RPBE ΔSCF on r²SCAN+rVV10 geometries gives a surface Ta atom (bonded to 5 N, and to Cl and Mo of the adsorbate; 0.5 Å below the adsorbate-free surface's top heavy atom; one of 2 alike) beside reacted MoOCl4 (split into Cl4Mo (on N and Ta) and O (on Ta)) on distorted form of the adsorbate-free c-TaN(100) surface (coverage 0.65 per nm²) (remark: its lab check passed, but had no case like this; the thin slab distorts; the surface is metastable, as it has a lower form; the slab is probably too thin, so it may be 0.4 eV off; other products may be lower) a binding energy offset of the tantalum 4f7/2 photoemission peak from the substrate's own peak of 0.02 eV.